Formula; Symmetry; Case; Theory; Result; experiment
B1 lead telluride; -; -2% equibiaxial strain in (001); DFT-PBEsol; "mass per unit volume 8.643 g/cc; average nearest-neighbour interatomic distance 3.157 Å; shortest Te nearest-neighbour distance 3.157 Å; maximum first-shell bond length around tellurium 3.226 Å; strain along the (001) plane normal 0.137 %"; unstrained PbTe (Fm-3m): density = 8.16 g/cm³ (given as specific gravity)
orthorhombic AlGa2As3; C222; -; DFT-PBE; "mass per unit volume 4.571 g/cc; average nearest-neighbour interatomic distance 2.484 Å; cell length a 5.744 Å; unit-cell parameter b 17.23 Å; unit-cell parameter c 5.743 Å"; -
Pd6InBBi; P-6; -; DFT (r2SCAN); "mass per unit volume 11.31 g/cc; average nearest-neighbour interatomic distance 2.522 Å; cell length a 7.191 Å; unit-cell parameter c 3.190 Å; mean distance d_avg of the 11 nearest atoms from the In site 2.848 Å"; -
CdCu5O6; Cm; -; DFT-PBEsol; "mass per unit volume 6.277 g/cc; average nearest-neighbour interatomic distance 1.939 Å; cell length a 12.08 Å; unit-cell parameter b 3.342 Å; unit-cell parameter c 7.273 Å; lattice angle β of the conventional cell 108.5 degrees"; -